DFT results

RPBE predicts that a 5-atom Ru cluster on Pt(111) (lowest form found, unreacted with the surface) (remark: the same calculation in r2SCAN+rVV10 missed its lab check) has an Eb/n relative to isolated adatoms (positive = attractive) of 0.62 eV, an E_(N−1) + E1 − EN (adsorbed clusters and isolated adatom) of 0.79 eV, an energy per atom relative to the bulk metal of 1.29 eV, a binding energy per atom relative to free atoms (positive = bound) of 4.69 eV and a dissociation energy into adsorbed 3-atom and 2-atom clusters of 1.32 eV. r2SCAN+rVV10 predicts that a 3-atom Sn cluster on bare TiN(111), ending in Ti (lowest form found, unreacted with the surface) (remark: this method missed its lab check; a much lower form may have been missed; the program warned about an electronic state; the slab's magnetism may be an artefact) has an Eb/n relative to isolated adatoms (positive = attractive) of 0.15 eV, an E_(N−1) + E1 − EN (adsorbed clusters and isolated adatom) of 0.14 eV and a binding energy per atom relative to free atoms (positive = bound) of 4.68 eV. RPBE gives platinum cluster (n = 5) on a bare WC(0001) substrate with an tungsten-terminated surface (lowest-energy isomer identified, without surface reaction) (remark: the same calculation in r2SCAN+rVV10 missed its lab check; a larger cell may hold a lower, longer shape) an Eb/n relative to isolated adatoms (positive = attractive) of 0.02 eV, an E_(N−1) + E1 − EN (adsorbed clusters and isolated adatom) of 0.03 eV, an energy per atom relative to the bulk metal of -0.88 eV, a binding energy per atom relative to free atoms (positive = bound) of 5.71 eV and a dissociation energy into adsorbed 3-atom and 2-atom clusters of 0.14 eV. rev-vdW-DF2 gives Ru_2 cluster on monolayer WS2 (lowest-energy isomer identified, without surface reaction) (remark: the same calculation in r2SCAN+rVV10 missed its lab check; rests on an intact structure that is metastable against reacting with the surface; a cluster changed between flat and heaped in this method) an Eb/n relative to isolated adatoms (positive = attractive) of 0.56 eV, an E_(N−1) + E1 − EN (adsorbed clusters and isolated adatom) of 1.11 eV, an energy per atom relative to the bulk metal of 3.73 eV and a binding energy per atom relative to free atoms (positive = bound) of 3.43 eV. HSE06+D3(BJ)//r2SCAN+rVV10 gives a 2-atom Cu cluster on β-Si3N4(0001) with 6.0 Si-H and 6.0 NH per nm² (lowest-energy isomer identified, without surface reaction) (remark: the same calculation in r2SCAN+rVV10 missed its lab check) an Eb/n relative to isolated adatoms (positive = attractive) of 1.08 eV, an E_(N−1) + E1 − EN (adsorbed clusters and isolated adatom) of 2.16 eV and a binding energy per atom relative to free atoms (positive = bound) of 1.68 eV. DFT-PBEsol predicts that cluster of 3 Nb atoms on W(110) (lowest-energy isomer identified, without surface reaction) (remark: the same calculation in r2SCAN+rVV10 missed its lab check) has an Eb/n relative to isolated adatoms (positive = attractive) of 0.40 eV, an E_(N−1) + E1 − EN (adsorbed clusters and isolated adatom) of 0.70 eV and an energy per atom relative to the bulk metal of 0.22 eV. r2SCAN+rVV10 gives Ru_3/1T-HfS2 (monolayer) (lowest-energy isomer identified, without surface reaction) (remark: this method missed its lab check; a much lower form may have been missed; rests on an intact structure that is metastable against reacting with the surface) an Eb/n relative to isolated adatoms (positive = attractive) of 0.14 eV, an E_(N−1) + E1 − EN (adsorbed clusters and isolated adatom) of 1.30 eV, an energy per atom relative to the bulk metal of 2.00 eV and a binding energy per atom relative to free atoms (positive = bound) of 4.67 eV. DFT-PBEsol predicts that a cluster of 2 Ru atoms on the bare AlN(10-10) surface (lowest-energy isomer identified, without surface reaction) (remark: the same calculation in r2SCAN+rVV10 missed its lab check) has an Eb/n relative to isolated adatoms (positive = attractive) of 0.89 eV, an E_(N−1) + E1 − EN (adsorbed clusters and isolated adatom) of 1.78 eV, an energy per atom relative to the bulk metal of 2.88 eV and a binding energy per atom relative to free atoms (positive = bound) of 4.89 eV. RPBE gives a 2-atom Ru cluster on Ru(0001) (lowest form found, unreacted with the surface) (remark: the same calculation in r2SCAN+rVV10 missed its lab check) an Eb/n relative to isolated adatoms (positive = attractive) of 0.11 eV, an E_(N−1) + E1 − EN (adsorbed clusters and isolated adatom) of 0.21 eV, an energy per atom relative to the bulk metal of 1.09 eV and a binding energy per atom relative to free atoms (positive = bound) of 4.89 eV. HSE06+D3(BJ)//r2SCAN+rVV10 gives a 4-atom Mn cluster on monolayer WSe2 (lowest form found, unreacted with the surface) (remark: the same calculation in r2SCAN+rVV10 missed its lab check) an Eb/n relative to isolated adatoms (positive = attractive) of 0.73 eV, a binding energy per atom relative to free atoms (positive = bound) of 1.17 eV and a dissociation energy into adsorbed 2-atom and 2-atom clusters of 1.69 eV. r2SCAN+rVV10 gives a cluster of 2 iridium atoms on the (100) face of silicon (2×1 reconstruction), with one OH and one H coadsorbed on every dimer and all OH lined up on one side of the row (most stable isomer identified, with any surface reaction) (remark: this method missed its lab check; an atom lies within the surface; it reacts with the surface, and a lower structure may well be missing) an Eb/n relative to isolated adatoms (positive = attractive) of 0.22 eV, an energy per atom relative to the bulk metal of 1.19 eV and a binding energy per atom relative to free atoms (positive = bound) of 6.39 eV. HSE06+D3(BJ)//r2SCAN+rVV10 predicts that a cluster of 6 Ta atoms on the bare GaN(10-10) surface (lowest-energy isomer identified, without surface reaction) (remark: the same calculation in r2SCAN+rVV10 missed its lab check; a larger cell may hold a lower, longer shape; rests on an intact structure that is metastable against reacting with the surface; the flat form isn't level) has an Eb/n relative to isolated adatoms (positive = attractive) of 0.51 eV, a binding energy per atom relative to free atoms (positive = bound) of 6.41 eV and a dissociation energy into adsorbed 4-atom and 2-atom clusters of 1.65 eV. DFT-PBEsol gives cluster of 2 Bi atoms on Cu(111) (lowest-energy isomer identified, without surface reaction) (remark: the same calculation in r2SCAN+rVV10 missed its lab check) an Eb/n relative to isolated adatoms (positive = attractive) of 0.17 eV, an E_(N−1) + E1 − EN (adsorbed clusters and isolated adatom) of 0.35 eV and a binding energy per atom relative to free atoms (positive = bound) of 3.44 eV. rev-vdW-DF2 gives a 4-atom Sb cluster on α-cristobalite SiO2(101) with 4.9 single silanols per nm² (lowest form found, unreacted with the surface) (remark: the same calculation in r2SCAN+rVV10 missed its lab check) an Eb/n relative to isolated adatoms (positive = attractive) of 2.34 eV, an E_(N−1) + E1 − EN (adsorbed clusters and isolated adatom) of 3.81 eV, a binding energy per atom relative to free atoms (positive = bound) of 2.53 eV and a dissociation energy into adsorbed 2-atom and 2-atom clusters of 2.78 eV. rev-vdW-DF2 predicts that Al_5 on clean monoclinic HfO2(-111) (lowest-energy isomer identified, without surface reaction) (remark: the same calculation in r2SCAN+rVV10 missed its lab check; rests on an intact structure that is metastable against reacting with the surface) has an Eb/n relative to isolated adatoms (positive = attractive) of 0.49 eV and an E_(N−1) + E1 − EN (adsorbed clusters and isolated adatom) of 0.69 eV. RPBE gives cluster of 2 Ni atoms on Al(111) (lowest-energy isomer identified, without surface reaction) (remark: the same calculation in r2SCAN+rVV10 missed its lab check) an Eb/n relative to isolated adatoms (positive = attractive) of 0.16 eV, an E_(N−1) + E1 − EN (adsorbed clusters and isolated adatom) of 0.31 eV, an energy per atom relative to the bulk metal of 0.32 eV and a binding energy per atom relative to free atoms (positive = bound) of 3.81 eV. r2SCAN+rVV10 gives a 3-atom Ru cluster on bare C54-TiSi2(001) (most stable isomer identified, with any surface reaction) (remark: this method missed its lab check; may include a change of the surface itself; it reacts with the surface, and a lower structure may well be missing; the thin slab distorts; the surface is metastable, as it has a lower form) an Eb/n relative to isolated adatoms (positive = attractive) of -0.56 eV, an energy per atom relative to the bulk metal of -0.23 eV and a binding energy per atom relative to free atoms (positive = bound) of 6.90 eV. rev-vdW-DF2 gives a 4-atom Ta cluster on hydroxylated α-Al2O3(0001), with 15.3 bridging OH per nm² (lowest-energy isomer identified, without surface reaction) (remark: the same calculation in r2SCAN+rVV10 missed its lab check; rests on an intact structure that is metastable against reacting with the surface) an Eb/n relative to isolated adatoms (positive = attractive) of 3.44 eV, an E_(N−1) + E1 − EN (adsorbed clusters and isolated adatom) of 5.49 eV, an energy per atom relative to the bulk metal of 3.35 eV, a binding energy per atom relative to free atoms (positive = bound) of 4.90 eV and a dissociation energy into adsorbed 2-atom and 2-atom clusters of 6.15 eV. r2SCAN+rVV10 predicts that a cluster of 2 Mn atoms on graphene (lowest-energy isomer identified, without surface reaction) (remark: this method missed its lab check) has an Eb/n relative to isolated adatoms (positive = attractive) of 0.38 eV, an E_(N−1) + E1 − EN (adsorbed clusters and isolated adatom) of 0.76 eV and a binding energy per atom relative to free atoms (positive = bound) of 0.78 eV. rev-vdW-DF2 predicts that a 4-atom Cu cluster on monolayer 1T-PtSe2 (lowest form found, unreacted with the surface) (remark: the same calculation in r2SCAN+rVV10 missed its lab check) has an Eb/n relative to isolated adatoms (positive = attractive) of 0.43 eV, an energy per atom relative to the bulk metal of 1.35 eV, a binding energy per atom relative to free atoms (positive = bound) of 2.25 eV and a dissociation energy into adsorbed 2-atom and 2-atom clusters of 1.25 eV. r2SCAN+rVV10 predicts that 5-atom Ta nanocluster on ML h-BN (lowest-energy isomer identified, without surface reaction) (remark: this method missed its lab check) has an Eb/n relative to isolated adatoms (positive = attractive) of 4.07 eV, an E_(N−1) + E1 − EN (adsorbed clusters and isolated adatom) of 5.45 eV, an energy per atom relative to the bulk metal of 3.43 eV, a binding energy per atom relative to free atoms (positive = bound) of 4.87 eV and a dissociation energy into adsorbed 3-atom and 2-atom clusters of 5.74 eV. DFT-PBEsol predicts that a 5-atom titanium nucleus on the clean distorted cubic TaN(100) surface (lowest-energy isomer identified, without surface reaction) (remark: the same calculation in r2SCAN+rVV10 missed its lab check; a larger cell may hold a lower, longer shape; rests on an intact structure that is metastable against reacting with the surface; a soft, vacancy-free slab, unlike the real crystal) has an Eb/n relative to isolated adatoms (positive = attractive) of 1.11 eV, an E_(N−1) + E1 − EN (adsorbed clusters and isolated adatom) of 1.04 eV, an energy per atom relative to the bulk metal of 0.45 eV, a binding energy per atom relative to free atoms (positive = bound) of 5.37 eV and a dissociation energy into adsorbed 3-atom and 2-atom clusters of 1.93 eV. rev-vdW-DF2 predicts that Mo_2 cluster on monolayer MoS2 (lowest-energy isomer identified, without surface reaction) (remark: the same calculation in r2SCAN+rVV10 missed its lab check; rests on an intact structure that is metastable against reacting with the surface) has an Eb/n relative to isolated adatoms (positive = attractive) of 1.30 eV, an E_(N−1) + E1 − EN (adsorbed clusters and isolated adatom) of 2.59 eV, an energy per atom relative to the bulk metal of 3.76 eV and a binding energy per atom relative to free atoms (positive = bound) of 3.00 eV. RPBE gives cluster of 3 Ru atoms on Ag(111) (lowest-energy isomer identified, without surface reaction) (remark: the same calculation in r2SCAN+rVV10 missed its lab check) an Eb/n relative to isolated adatoms (positive = attractive) of 1.45 eV, an E_(N−1) + E1 − EN (adsorbed clusters and isolated adatom) of 2.28 eV, an energy per atom relative to the bulk metal of 2.57 eV and a binding energy per atom relative to free atoms (positive = bound) of 3.40 eV. DFT-PBEsol predicts that cluster of 4 Rh atoms on Ta(110) (lowest-energy isomer identified, without surface reaction) (remark: the same calculation in r2SCAN+rVV10 missed its lab check) has an Eb/n relative to isolated adatoms (positive = attractive) of 0.00 eV, an E_(N−1) + E1 − EN (adsorbed clusters and isolated adatom) of 0.05 eV, an energy per atom relative to the bulk metal of -0.73 eV, a binding energy per atom relative to free atoms (positive = bound) of 7.41 eV and a dissociation energy into adsorbed 2-atom and 2-atom clusters of 0.21 eV. r2SCAN+rVV10 gives cluster of 2 Pt atoms on Ir(111) (lowest-energy isomer identified, without surface reaction) (remark: this method missed its lab check) an Eb/n relative to isolated adatoms (positive = attractive) of 0.15 eV, an E_(N−1) + E1 − EN (adsorbed clusters and isolated adatom) of 0.31 eV, an energy per atom relative to the bulk metal of 0.79 eV and a binding energy per atom relative to free atoms (positive = bound) of 5.32 eV. DFT-PBEsol predicts that a 4-atom Cu cluster on bare Ge(100), with buckled dimers (p(2×2)) (lowest form found, unreacted with the surface) (remark: the same calculation in r2SCAN+rVV10 missed its lab check; an atom lies within the surface; may include a change of the surface itself; includes the cost of raising sunken adatoms to the surface) has an Eb/n relative to isolated adatoms (positive = attractive) of 0.12 eV and an E_(N−1) + E1 − EN (adsorbed clusters and isolated adatom) of -0.09 eV. rev-vdW-DF2 predicts that a cluster of 3 Ir atoms on the bare MgO(100) surface (lowest-energy isomer identified, without surface reaction) (remark: the same calculation in r2SCAN+rVV10 missed its lab check) has an Eb/n relative to isolated adatoms (positive = attractive) of 1.99 eV, an E_(N−1) + E1 − EN (adsorbed clusters and isolated adatom) of 3.38 eV, an energy per atom relative to the bulk metal of 3.54 eV and a binding energy per atom relative to free atoms (positive = bound) of 4.17 eV. DFT-PBEsol predicts that a 2-atom Ru cluster on bare Si0.5Ge0.5(100), with buckled dimers (p(2×2)) (lowest form found, including any reaction with the surface) (remark: the same calculation in r2SCAN+rVV10 missed its lab check; may include a change of the surface itself; an atom lies within the surface; it reacts with the surface, and a lower structure may well be missing) has an Eb/n relative to isolated adatoms (positive = attractive) of 0.78 eV, an energy per atom relative to the bulk metal of 1.02 eV and a binding energy per atom relative to free atoms (positive = bound) of 6.75 eV. rev-vdW-DF2 predicts that Ru_6 on clean monoclinic ZrO2(-111) (lowest-energy isomer identified, without surface reaction) (remark: the same calculation in r2SCAN+rVV10 missed its lab check; rests on an intact structure that is metastable against reacting with the surface) has an Eb/n relative to isolated adatoms (positive = attractive) of 1.75 eV and an E_(N−1) + E1 − EN (adsorbed clusters and isolated adatom) of 2.51 eV. DFT-PBEsol gives a cluster of 5 Ir atoms on the bare ZrN(100) surface (lowest-energy isomer identified, without surface reaction) (remark: the same calculation in r2SCAN+rVV10 missed its lab check) an Eb/n relative to isolated adatoms (positive = attractive) of 0.93 eV, an E_(N−1) + E1 − EN (adsorbed clusters and isolated adatom) of 1.23 eV, an energy per atom relative to the bulk metal of 1.26 eV, a binding energy per atom relative to free atoms (positive = bound) of 7.11 eV and a dissociation energy into adsorbed 3-atom and 2-atom clusters of 1.84 eV. rev-vdW-DF2 predicts that Rh_5/1T-SnS2 (monolayer) (lowest-energy isomer identified, without surface reaction) (remark: the same calculation in r2SCAN+rVV10 missed its lab check; a much lower form may have been missed; rests on an intact structure that is metastable against reacting with the surface; a cluster reacted with the surface in this method; the flat form isn't level) has an Eb/n relative to isolated adatoms (positive = attractive) of -0.25 eV, an E_(N−1) + E1 − EN (adsorbed clusters and isolated adatom) of 0.44 eV, an energy per atom relative to the bulk metal of 1.20 eV and a binding energy per atom relative to free atoms (positive = bound) of 4.92 eV.